ordered Hf<sub>0.8</sub>Zr<sub>0.2</sub>Se<sub>2</sub> [C2/m], sheet, 2 layers
functional: r2SCAN+rVV10
electron affinity: 5.09 eV

InAlO<sub>3</sub> (indium aluminum oxide) [R3m], (11-20) slab, 8.1 Å film
functional: DFT-LDA
electron affinity: 5.32 eV

TlGaPAs [R3m], (11-20) surface, 8.3 Å film
functional: PBE+D3(BJ)
electron affinity: 4.14 eV

monoclinic HfO<sub>2</sub>, (010) slab, 5.2 Å film
functional: LAK
electron affinity: 1.98 eV
observed: HfO2 (phase not stated): electron affinity 2.5 eV

SnSSe [Pm], sheet, 2 layers
functional: PBE+D3(BJ)
remark: doubtful
electron affinity: 5.07 eV

ordered InTe<sub>0.5</sub>Se<sub>0.5</sub>, sheet
functional: LAK
remark: doubtful
electron affinity: 3.81 eV

HfZrS4 [P21/m], sheet, 2 layers
functional: vdW-DF
electron affinity: 5.30 eV

SrSnS<sub>2</sub> (strontium tin sulfide) [P2<sub>1</sub>/c], (010) slab, 17.5 Å film
functional: rSCAN
electron affinity: 2.25 eV

ordered PbSe<sub>0.5</sub>Te<sub>0.5</sub> [R-3m], (11-20) slab, 8.8 Å film
functional: GGA-PBE
electron affinity: 3.77 eV

YAgSe2 [P3m1], (11-20) surface, 6.2 Å film
functional: HSE06@PBE
electron affinity: 3.37 eV

ordered Ga<sub>0.5</sub>Al<sub>1.5</sub>S<sub>3</sub> [Cm], (010) slab, 7.2 Å film
functional: HSE06@PBE
electron affinity: 4.00 eV

GaN (gallium nitride), (110) film, about 11 Å thick, with B for the outermost Ga
functional: GGA-PBEsol
electron affinity: 4.94 eV

α-cristobalite SiO<sub>2</sub>, (001) slab, 8.6 Å film
functional: GGA-PBE
electron affinity: 4.09 eV
observed: SiO2 (amorphous): electron affinity 0.9 eV (298 K)

rhombohedral Sb2Se3 [R-3m], sheet, 2 layers
functional: PBEsol+D3(BJ)
electron affinity: 5.01 eV
observed: Sb2Se3 (Pnma): electron affinity 4.15 eV

MgV<sub>2</sub>O<sub>6</sub> (magnesium vanadium oxide) [C2/m], (110) slab, 12.7 Å film
functional: DFT-LDA
electron affinity: 5.08 eV

TiPtSi (titanium platinum silicide) [F-43m], (110) slab, 10.4 Å film
functional: revTPSS
electron affinity: 3.99 eV